According to HSE06, a neutral sodium interstitial (Naᵢ) in Na₃ClI₂ in P3̄m1, No. 164 (calculated in a cell of 24 atoms) (remark: doubtful) has a M_tot per cell of 0.500 μ_B and a largest single-site spin moment (m_max) of 0.017 μ_B. At the PBEsol level, a carbon substitutional on nitrogen (C_{N}) (site 2 of 8) in ordered Ga₀.₁₂₅Al₀.₈₇₅N in Pm, No. 6 (doped with 6.25% carbon) (remark: doubtful) shows a M_tot per cell of 0.999 μ_B. At the PBE+D3 level, In substituting for Si in 3C-SiC in F-43m (1 in 27) (remark: doubtful: the moment doesn't fit the electron count, so bands are partly filled on this k-mesh) shows a M_tot per cell of 0.724 μ_B and a largest single-site spin moment (m_max) of 0.056 μ_B. At the PBE level, a lead substitutional on silver (Pb_{Ag}) in AgCrSe₂ in R3m, No. 160 (1-in-7 doping, with +1% equibiaxial strain parallel to (0001)) shows a M_tot per cell of 22 μ_B and a largest single-site spin moment (m_max) of 3.017 μ_B. According to optB88-vdW, a nitrogen substitutional on oxygen (N_{O}) (4-fold site) in monoclinic HfO₂ in P2₁/c, No. 14 (doped with 6.25% nitrogen) has a M_tot per cell of 1 μ_B and a largest single-site spin moment (m_max) of 0.555 μ_B. According to PBE, Cl substituting for O (site 4 of 6) in Mg3GaAlO6 in R3m (1 in 24) (remark: doubtful) has a M_tot per cell of 0.125 μ_B and a largest single-site spin moment (m_max) of 0.010 μ_B. At the PBEsol0 level, the neutral arsenic vacancy (V_{As}) (site 3 of 6) in In₅AlAs₆ in P3m1, No. 156 (calculated in a cell of 36 atoms) (remark: doubtful) shows a M_tot per cell of 0.997 μ_B. At the PBE level, a boron substitutional on silicon (B_{Si}) (4-fold site) in ordered Ge₁.₅Si₁.₅N₄ in Imm2, No. 44 (1 of 6 replaced) (remark: doubtful) shows a M_tot per cell of 0.477 μ_B and a largest single-site spin moment (m_max) of 0.039 μ_B. At the r²SCAN level, a manganese substitutional on iron (Mn_{Fe}) in LiLa₂FeO₆ in R3̄, No. 148 (1 of 4 replaced) shows a M_tot per cell of 11 μ_B and a largest single-site spin moment (m_max) of 2.550 μ_B. At the optB88-vdW level, a niobium substitutional on titanium (Nb_{Ti}) in ordered Hf₀.₅Ti₀.₅O₂ in P2₁2₁2, No. 18 (1 of 4 replaced) shows a M_tot per cell of 0.999 μ_B and a largest single-site spin moment (m_max) of 0.321 μ_B. At the PBE+D3(BJ) level, a cadmium substitutional on indium (Cd_{In}) (next to 1 In and 3 Se) in ordered InSe₀.₅S₀.₅ in P6̄m2, No. 187 (1 of 16 replaced) (remark: doubtful: the moment doesn't fit the electron count, so bands are partly filled on this k-mesh) shows a M_tot per cell of 0.555 μ_B and a largest single-site spin moment (m_max) of 0.022 μ_B. According to PBE, a neutral O vacancy (site 3 of 3) in ZrTi3O8 in C222 (36-atom cell) (remark: doubtful: the moment doesn't fit the electron count, so bands are partly filled on this k-mesh) has a M_tot per cell of 1.333 μ_B and a largest single-site spin moment (m_max) of 0.121 μ_B. At the LDA level, a phosphorus substitutional on sulfur (P_{S}) (site 1 of 4) in ordered Cd₀.₇₅Zn₀.₂₅S in P3m1, No. 156 ((0001) biaxial strain ε∥ = -2.4% (ordered-cell indexing), 6.25% P) (remark: doubtful: the moment doesn't fit the electron count, so bands are partly filled on this k-mesh) shows a M_tot per cell of 0.558 μ_B and a largest single-site spin moment (m_max) of 0.123 μ_B. According to PBEsol, Zr substituting for Ta in Ta2O5 in Pbam (1 in 8) has a M_tot per cell of 0.998 μ_B and a largest single-site spin moment (m_max) of 0.124 μ_B. According to PBE, a titanium substitutional on yttrium (Ti_{Y}) in YNbO₄ in P2/c, No. 13 (1 of 4 replaced) has a M_tot per cell of 0.999 μ_B and a largest single-site spin moment (m_max) of 0.786 μ_B. According to PBE, the neutral germanium vacancy (V_{Ge}) in a sheet of ordered Sn₀.₅Ge₀.₅S₂ (calculated in a cell of 24 atoms) has a M_tot per cell of 2 μ_B and a largest single-site spin moment (m_max) of 0.377 μ_B.